compound, symmetry, theory, remark, ΔE_mix vs. P-62m CaHgAs and P-62m CaHgP [meV per atom]
Ca3Hg3AsP2, P-6, DFT-PBEsol, doubtful: the cell and its end members may not have kept one structure, 0.927
hexagonal As2 Ca3 Hg3 P1, #189, DFT-PBEsol, doubtful: the cell and its end members may not have kept one structure, 0.146